DFT results

Calculations on LuAlB2O6 (space group C2/c, #15) with r2SCAN yield a density ρ of 6.28 g/cm^3, a signed distance to the hull of all other phases (positive above) of 32 meV atom⁻¹ and an atomization energy per atom of 6.86 eV per atom.
Calculations on TlICl (space group P21/c, #14) with DD-RSH-CAM with spin-orbit coupling yield a calculated lowest direct band-to-band transition energy minus band gap in DD-RSH-CAM of 0.04 eV.
Calculations on In6WO12 (space group R-3, #148) (temperature: 300) with Boltzmann equation in PET-MAD, on a structure that the potential relaxed and DFT didn't yield a mean phonon thermal conductivity κph at 300 K from the Peierls-Boltzmann equation with a learned interatomic potential of 2.95 W/m-K, a κL along the highest-κL direction (BTE, MLIP, 300 K) of 3.89 W/m-K, a lattice thermal conductivity along the least conductive direction at 300 K (BTE, machine-learned potential) of 2.48 W/m-K, a max/min LTC anisotropy at 300 K (MLIP-BTE) of 1.57, an average lattice thermal conductivity without isotope scattering at 300 K from the Boltzmann transport equation with a machine-learned interatomic potential of 2.95 W/m-K and an avg. phonon linewidth/frequency (300 K, BTE, ML potential) of 4.0 %.
Calculations on K2BeF4 (space group Pnma) with r²SCAN+rVV10 yield a density ρ of 2.78 g/cm^3, a signed distance to the hull of all other phases (positive above) of -35 meV atom⁻¹ and an atomization energy per atom of 4.69 eV per atom.